DFT results

low-density a-InGaZnO₄ model with ρ = 5.24 g·cm⁻³, O atom (bonded to 1 In, 1 Ga and 1 Zn; 2.68 Å from the defect) at an O vacancy holding two H (charge +2; as one H on metal and a hydroxyl; the missing O was bonded to 2 Ga and 2 Zn; nearest metals Ga at 1.8 Å, Ga at 1.9 Å, Zn at 2.6 Å, Zn at 3.4 Å and Zn at 3.6 Å)
functional: DFT-r2SCAN
remark: not checked against measurements; a learned potential made the glass; includes a lasting rearrangement of the glass; without the cell's charged background, about 0.2 eV higher per unit of positive charge; with the core hole its sign may differ
initial-state O 1s binding-energy shift (relative to its element's mean in the defect-free film): 0.41 eV
initial-state O 1s binding-energy shift (relative to the same atom without the defect): 0.34 eV